Simulation summary

Calculations on Ca3MgMo4O16 in C2 with TM (remark: doubtful: it includes the strain energy of another functional's geometry) yield an energy of mixing ΔE_mix (reference states: MgMoO4 and CaMoO4, both in space group P2/c) of 41.40 meV/atom.
Calculations on monoclinic CaMgMo2O8 in #3 with MS2 (remark: doubtful: it includes the strain energy of another functional's geometry) yield an energy of mixing ΔE_mix (reference states: MgMoO4 and CaMoO4, both in space group P2/c) of 40.52 meV/atom.